DFT results

Ag3B5O9 (No. 19) (temperature: 450) was studied in DFT (r2SCAN), where its c-axis phonon thermal conductivity κph at T = 450 K (Boltzmann transport equation, r²SCAN meta-GGA) equals 1.27 W/(m·K).